r2SCAN gives NaN [Pnma] a mean atomic volume of 13.7 Å^3/atom.